Calculated properties

At the r2SCAN meta-GGA level, LiPbCuO₄ (Imma) shows a density ρ of 6.48 g/cm^3, an energy above the lowest-energy combination of other phases of 88 meV per atom and an atomization energy per atom of 3.86 eV/atom.

At the r2SCAN+rVV10 level, AuNbI₆ (C2/c) shows a density ρ of 5.61 g/cm^3, an energy above the lowest-energy combination of other phases of 37 meV per atom and an atomization energy per atom of 2.78 eV/atom.

According to r2SCAN+rVV10, CNCl (Pmmn) has a density ρ of 1.78 g/cm^3, an energy above the lowest-energy combination of other phases of 460 meV per atom and an atomization energy per atom of 4.29 eV/atom.

According to r2SCAN meta-GGA, Rb₂Ti₂O₅ (R32) has a density ρ of 2.96 g/cm^3 and an atomization energy per atom of 5.64 eV/atom.

At the r2SCAN meta-GGA level, K₂SnS₃ (Pnma) shows a density ρ of 2.82 g/cm^3, an energy above the lowest-energy combination of other phases of 31 meV per atom and an atomization energy per atom of 3.37 eV/atom.

At the r2SCAN+rVV10 level, Gd(NH₂)F₂ (P2₁/m) shows a density ρ of 5.89 g/cm^3, an energy above the lowest-energy combination of other phases of 9 meV per atom and an atomization energy per atom of 4.93 eV/atom.

At the r2SCAN+rVV10 level, TaO₂Cl₂ (P-1) shows a density ρ of 4.69 g/cm^3 and an atomization energy per atom of 5.50 eV/atom.

According to r2SCAN meta-GGA, NaLi₂AlH₆ (P-1) has a density ρ of 1.18 g/cm^3 and an atomization energy per atom of 2.48 eV/atom.

At the r2SCAN meta-GGA level, Ag₃NSeO₃ (R3c) shows a density ρ of 6.46 g/cm^3, an energy above the lowest-energy combination of other phases of 327 meV per atom and an atomization energy per atom of 3.15 eV/atom.

At the rev-vdW-DF2 level, CsLiTl₂Cl₆ (F-43m) shows a density ρ of 4.65 g/cm^3 and an energy above the lowest-energy combination of other phases of 14 meV per atom.

As measured, TlOF (cubic, I213) has a density of 9.9 g/cm³. At the r2SCAN meta-GGA level, TlOF (Imm2) shows a density ρ of 9.77 g/cm^3, an energy above the lowest-energy combination of other phases of 26 meV per atom and an atomization energy per atom of 3.30 eV/atom.

According to DFT (PBE), Na₂CdZnSb₂ (P2₁/m) has a density ρ of 4.98 g/cm^3, an energy above the lowest-energy combination of other phases of 3 meV per atom and an atomization energy per atom of 1.89 eV/atom.

According to r2SCAN meta-GGA, Ra₉Pr₄W₁₁O₄₈ (P-4) has a density ρ of 7.34 g/cm^3 and an energy above the lowest-energy combination of other phases of 53 meV per atom.

At the r2SCAN meta-GGA level, ZrCuSiAs-type LaMnAsO shows a density ρ of 6.15 g/cm^3 and an atomization energy per atom of 5.42 eV/atom.

At the r2SCAN meta-GGA level, LaEuAlO₄ (I4mm) shows a density ρ of 7.22 g/cm^3, an energy above the lowest-energy combination of other phases of 6 meV per atom and an atomization energy per atom of 6.45 eV/atom.

According to r2SCAN meta-GGA, TlCrS₂ (R3m) has a density ρ of 6.61 g/cm^3, an energy above the lowest-energy combination of other phases of 244 meV per atom, an atomization energy per atom of 3.48 eV/atom and a density of states at the Fermi energy of 0.33 per eV per atom.